Calculated properties

When a surface O atom (bonded to H and Si; donating an H bond to O; 0.8 Å below the adsorbate-free surface's top heavy atom) beside reacted tBuCOOH (split into C5H9O2 (on Si) and H (on O)) on dried amorphous SiO2 surface with strained, exposed Si and a free OH density of 1.4 nm⁻² (coverage = 0.69/nm2) is calculated with r2SCAN+rVV10 (remark: one small patch, and a learned potential made the glass; the surface is metastable, as it has a lower form; other products may be lower), the bond length d(O-H) is 0.97 Å, the bond length d(O-Si) is 1.61 Å and the H···O distance as donor D in D–H···O is 2.01 Å. We ran r2SCAN+rVV10 on a surface O atom (bonded to H and Ti, and to Ti of the adsorbate; 0.4 Å above the adsorbate-free surface's top heavy atom) beside the adsorbed product of the step O-H* + TiCl4 → O-TiCl3* + HCl on TiO2(001) (anatase, hydroxylated, terminal OH at 4.7 nm⁻²) (coverage = 0.78/nm2) (remark: the real surface's full reconstruction is left out; the product may have lower forms) and found that its bond length d(O-H) is 0.96 Å, its bond length d(O-Ti) is 1.96 Å and its bond length between surface O and adsorbate Ti is 1.98 Å. When an O atom (bonded to H and S; donating an H bond to O) of intact adsorbed MeSO3H on hydroxylated monoclinic HfO2(-111), with 2.3 terminal OH and 2.3 bridging OH per nm² (coverage 0.76 per nm²) is calculated with r2SCAN+rVV10 (remark: at best metastable, as a reacted form is lower), the bond length d(O-H) is 0.99 Å, the bond length d(O-S) is 1.56 Å, the H···O distance as donor D in D–H···O is 2.08 Å and the height along the surface normal, measured from the adsorbate-free slab's topmost heavy atom is 1.5 Å. We ran r2SCAN+rVV10 on a surface O atom (bonded to H and 2 Zr; donating an H bond to O; 0.3 Å below the adsorbate-free surface's top heavy atom) beside intact adsorbed HCOOH on surface-hydroxylated m-ZrO2(-111) (4.5 OH_br/nm²) (coverage = 0.75/nm2) (remark: at best metastable, as a reacted form is lower; a bond of the surface opens) and found that its bond length d(O-H) is 0.97 Å, its d_min(O–Zr) is 2.18 Å, its longest O–Zr bond length is 2.36 Å and its H···O distance as donor D in D–H···O is 1.92 Å. We ran r2SCAN+rVV10 on a surface O atom (bonded to H, and to C of the adsorbate; donating an H bond to O; 1.1 Å below the adsorbate-free surface's top heavy atom) beside reacted C2H2 (turned into C2H3O (with OH from the slab, on Al)) on a-Al2O3 functionalized with OH at 7.2 groups/nm² (coverage = 0.90/nm2) (remark: one small patch, and a learned potential made the glass; the surface is metastable, as it has a lower form; other products may be lower) and found that its bond length d(O-H) is 0.98 Å, its bond length between surface O and adsorbate C is 1.38 Å and its H···O distance as donor D in D–H···O is 1.94 Å. When an O atom (bonded to H and C) of intact adsorbed EtCOOH on adsorbate-free Cu (111) facet (coverage = 1.14/nm2) is calculated with r2SCAN+rVV10, the bond length d(O-H) is 0.99 Å, the bond length d(O-C) is 1.32 Å and the height along the surface normal, measured from the adsorbate-free slab's topmost heavy atom is 3.0 Å. When an O atom (in OH; bonded to H, and to Si of the surface) of reacted H2O2 (split into O (on Si), OH (on Si) and H2O (with OH from the slab, with no bond to the surface)) on Si0.5Ge0.5(100) with Si–OH and Ge–H on every dimer, alternating sides along the dimer row (coverage = 0.82/nm2) is calculated with r2SCAN+rVV10 (remark: one random arrangement of the alloy; other products may be lower), the bond length d(O-H) is 0.96 Å, the oxygen–silicon bond distance to the surface is 1.64 Å and the height along the surface normal, measured from the adsorbate-free slab's topmost heavy atom is 0.3 Å. When an O atom (bonded to H and C) of intact adsorbed HCOOH on adsorbate-free Co (0001) facet (coverage = 1.19/nm2) is calculated with r2SCAN+rVV10, the bond length d(O-H) is 1.00 Å, the bond length d(O-C) is 1.30 Å and the height along the surface normal, measured from the adsorbate-free slab's topmost heavy atom is 3.0 Å.